Simulation summary

(31-41) twin boundary in ruthenium with the hexagonal close-packed structure; RPBE (remark: not checked against measurements); work of separation, W_sep: 4.14 J/m²